Simulation summary

WC gives perovskite KVF3 (remark: not the ground state) a highest spin moment of any atom of 2.273 μ_B.
DFT-PBEsol gives TiNiGe (space group F-43m) (on the lattice of TiNiSn) a highest spin moment of any atom of 0.000 μ_B.
HSEsol predicts that HfZrV2N4 (space group P4/mmm) has a highest spin moment of any atom of 1.606 μ_B.
DFT (LDA) gives K2CuBr4 (space group P4/mmm) (cell parameters taken from K2PdBr4) a highest spin moment of any atom of 0.000 μ_B.
DFT-PBEsol gives TiAgCuW (space group P4mm) (remark: doubtful) a highest spin moment of any atom of 0.133 μ_B.
DFT-PBEsol gives VFeBi (space group F-43m) (on the lattice of VFeSb) a highest spin moment of any atom of 0.000 μ_B.
WC gives L12 Ni3Ge (cell parameters taken from Ni3Si) a highest spin moment of any atom of 0.000 μ_B.
WC gives TiBr2 (space group Fm-3m) a highest spin moment of any atom of 1.926 μ_B.
DFT-PBEsol predicts that Hf3VN4 (space group P4/mmm) (remark: doubtful) has a highest spin moment of any atom of 0.861 μ_B.
DFT (LDA) predicts that VCoSn (space group F-43m) (cell parameters taken from NbCoSn) has a highest spin moment of any atom of 0.000 μ_B.
DFT-PBE predicts that TiCl2 (space group Fm-3m) has a highest spin moment of any atom of 1.442 μ_B.
DFT (LDA) gives half-Heusler ZrCoSb (space group F-43m) (on the lattice of ZrCoBi) a highest spin moment of any atom of 0.000 μ_B.
DFT-PBE predicts that HfNiGe (space group F-43m) (cell parameters taken from HfNiSn) has a highest spin moment of any atom of 0.000 μ_B.
DFT-PBEsol gives TiF2 (space group Fm-3m) a highest spin moment of any atom of 1.422 μ_B.
DFT-PBEsol gives PdTi (space group P4/mmm) (cell parameters taken from PdCd) (remark: doubtful) a highest spin moment of any atom of 0.004 μ_B.
PBEsol+D3(BJ) predicts that CuZn2O3 (space group I4/mmm) has a highest spin moment of any atom of 0.001 μ_B.
DFT-PBEsol gives MoAu3 (space group Fm-3m) (remark: not the ground state) a highest spin moment of any atom of 0.532 μ_B.